First-principles data

bare a-InGaZnO₄ surface, surface Zn atom (bonded to 3 O, and to F of the adsorbate; 1.7 Å below the adsorbate-free surface's top heavy atom) beside reacted CF2 (split into CF (on Ga and O) and F (on Ga and Zn)), coverage 0.86 per nm² by r2SCAN+rVV10 (remark: one small patch, and a learned potential made the glass; other products may be lower) => d_min(Zn–O) 1.89 Å, longest Zn-O bond distance 2.03 Å, Zn–F bond length to the adsorbate 1.98 Å
hydroxylated wurtzite ZnO(0001) (5.6 bridging OH/nm²), surface Zn atom (bonded to 3 O, and to Cl of the adsorbate; 1.4 Å below the adsorbate-free surface's top heavy atom; one of 3 alike) beside reacted BCl3 (split into BCl (on O) and 2 × Cl (on Zn)), coverage 0.92 per nm² by r2SCAN+rVV10 (remark: the slab has an unscreened polarization field; other products may be lower) => d_min(Zn–O) 1.95 Å, longest Zn-O bond distance 1.97 Å, Zn–Cl bond length to the adsorbate 2.37 Å